Within r2SCAN meta-GGA, ScSb [P63/mmc] is found to have a cell parameter a of 4.162 Å, a unit-cell parameter c of 6.955 Å, a ρ_calc of 5.307 g/cm^3 and a mean nearest-neighbour distance of 2.966 Å.